First-principles data

At the ωB97M-V/SMD//B3LYP-D4 level, the aqueous cleavage of the Si-O bond of Si(OH)2-O in the ring Si(OH)2O(Si(OH)2O) (a cluster model of strained SiO2) by H3PO4 (3 further explicit waters, etchant at 1 mol/L, associative path) (remark: this method missed its lab check) shows a G(reactant complex) − G(separated reactants) at 25 °C of 19.4 kJ/mol, a Gibbs free energy of the first intermediate (adduct) relative to the separated reactants at 25 °C of 4.3 kJ/mol, a relative free energy of the second transition structure (H transfer) at 25 °C, with the sum of the isolated reactants set to zero of 9.2 kJ/mol, a ΔG of the second intermediate vs. separated reactants (adduct, 25 °C) of 6.7 kJ/mol, a free energy of TS3 with respect to the isolated reactants at 25 °C for Si–O bond cleavage with 3 hydrogen transfers of 19.7 kJ/mol and a relative free energy of the product complex (PC) at 25 °C, with the sum of the isolated reactants set to zero of -66.2 kJ/mol. According to harmonic transition-state theory on r²SCAN+rVV10//rev-vdW-DF2, the reaction AlH3(N(CH3)3)* → AlH3* + N(CH3)3* on Ir(111) precovered with 11.6 F per nm² (1.03 nm² cell) (remark: the same calculation in rev-vdW-DF2 missed its lab check on clean surfaces' barriers; it may split as it lands; only an estimate, as no saddle converged; may be too fast, as any rise to the separated fragments isn't counted) has a log10 of the forward rate coefficient in s⁻¹ at 200 °C of -19.4, a log10 of the forward rate coefficient in s⁻¹ at 300 °C of -13.5 and a log10 of the forward rate coefficient in s⁻¹ at 400 °C of -9.4. According to HSE06 (relaxed in HSE06), amorphous gallium zinc oxide (Ga:Zn = 1:5 in atomic ratio) with interstitial oxygen (at a site where it rests at charge 0 as a peroxide ion, with O bonded to Zn at 1.93 Å, Zn at 2.08 Å, and O bonded to Zn at 1.94 Å, Zn at 1.98 Å, Fermi level at the conduction band minimum, against ½O2) (remark: a learned potential made the glass; not checked against measurements, and a related check on crystals missed; one site in one model; includes a lasting rearrangement of the glass) has an energy required to form the defect in charge state -2 of -1.56 eV. At the scalar-relativistic r²SCAN level, an isolated Ba⁰–Tl⁰ atom pair (lowest electronic state found, relative to the separate atoms) (remark: not checked against measurements; lacks spin-orbit coupling, which matters here) shows an interaction potential at an internuclear distance of 1.2 Å of 161.2 eV, an interaction potential at an internuclear distance of 1.3 Å of 108.7 eV, an interaction potential at an internuclear distance of 1.4 Å of 74.54 eV, an interaction potential at an internuclear distance of 1.5 Å of 51.75 eV, an interaction potential at an internuclear distance of 1.6 Å of 36.21 eV and an interaction potential at an internuclear distance of 1.8 Å of 17.87 eV. At the transition-state theory on ωB97M(2)//PBE0-D3(BJ) level, the gas-phase reaction Ag(Me-amd) + H2O → Ag(OH) + HMe-amd (Me-amd: N,N'-dimethylacetamidinato) (remark: not checked against measurements; the saddle lies below the separated products; the reactants first form a complex; the barrier from the reactants' complex may be much higher) shows a log10 of the reaction frequency per molecule (s⁻¹) in 100 Pa of co-reactant at 200 °C of 1.9, a log10 of the reaction frequency per molecule (s⁻¹) in 100 Pa of co-reactant at 300 °C of 2.9 and a log10 of the reaction frequency per molecule (s⁻¹) in 100 Pa of co-reactant at 400 °C of 3.6. According to TASK on r²SCAN geometries, Mo-substituted ZnO (P63mc, Zn-site dopant fraction 2.78%, dopant concentration 1.2×10²¹ cm⁻³) (periodic array of neutral dopants, at the undoped r2SCAN lattice, site symmetry 3m, no spin-orbit coupling) (remark: not checked against measurements; dopant states pin the Fermi level, so the carrier count is an estimate) has an impurity scattering potential for electrons (rms matrix element times cell volume) at q = 0.60 Å⁻¹ and 1.05 eV from the conduction band edge of 33 eV Å³. At the r2SCAN level, near-interface regular oxygen atom, a-HfO2 on a-In3GaZn2O8 (0.4 Å into the amorphous HfO2 from interface 1, total charge +1, reaction: O-H → H on another O, sought towards the channel's middle) (remark: one path at one site in one model; the start is hardly a minimum; only H's modes are counted, with one too many at the saddle; not checked against measurements) shows a zero-point energy of the transition state minus that of the reactant state, with hydrogen of -0.068 eV, a ZPE correction to Ea,fwd with D in place of H of -0.048 eV, a ΔZPE of the reverse barrier with hydrogen of -0.077 eV, a zero-point energy correction to the reverse barrier for deuterium of -0.054 eV, a reaction-energy shift from zero-point motion for ¹H of 0.009 eV and a difference in zero-point energy between products and reactants, with deuterium of 0.007 eV. At the rev-vdW-DF2 level, the surface reaction CH3C(CH2)C(C)CH2* + O* ⟶ CH2C(C)C(CH2)CH2* + OH* on the Ru(10-15) slab (remark: the barrier may be too low, as DFT didn't follow the whole path) shows a length of the breaking C-H bond in the transition state of 1.45 Å, a r(H···O) of the newly forming bond in the transition structure of 1.15 Å, an abs(ν_imag) at the TS, rigid slab of 1100 cm⁻¹, a net Bader charge on the adsorbate in the activated complex of -1.43 e and a ΔE_ZPE‡ for the forward reaction of -0.15 eV. According to ωB97M-V//ωB97X-D3(BJ), the gas-phase dissociative ionization e⁻ + RuCl2 → RuCl + Cl⁺ + 2 e⁻ (remark: not checked against measurements) has a thermochemical onset at 0 K of 16.80 eV. At the detailed balance with unit sticking on rev-vdW-DF2 level, SiO adspecies on the Si termination of CoSi2(111) (remark: this method missed its lab check on binding energies) shows a log₁₀ of the desorption rate coefficient in s⁻¹ at 200 °C of -8.6, a log₁₀ of the desorption rate coefficient in s⁻¹ at 300 °C of -4.2 and a log₁₀ of the desorption rate coefficient in s⁻¹ at 400 °C of -1.1. According to optB88-vdW//rev-vdW-DF2, NH2-covered Hf/N-terminated HfN(100) (1.03 nm² cell) (remark: not checked against measurements; the program warned about an electronic state) has a mean reaction energy per adsorbate for forming the adlayer from NH3(g) and H2(g), at 1.0 nm⁻² of -1.25 eV, a mean reaction energy per adsorbate for forming the adlayer from NH3(g) and H2(g), at 7.8 nm⁻² of -1.40 eV, a mean reaction energy per adsorbate for forming the adlayer from NH3(g) and H2(g), at 9.7 nm⁻² of -1.34 eV and a mean reaction energy per adsorbate for forming the adlayer from NH3(g) and H2(g), at 11.7 nm⁻² of -1.21 eV. At the r²SCAN on r²SCAN+rVV10 geometries level, the reaction Si-N + HF → Si-F + H-N of one molecule with one Si-N bond in glassy Si2N2O (at the bond with the lowest transition state found) (remark: barely checked against measurements; a learned potential made the glass; probably about 0.2 eV too low, to judge by coupled cluster on molecules; the molecule may have easier ways to react; the attacked bond doesn't fully break) shows an Ea (from the molecule's lowest state next to the bond) of 0.38 eV.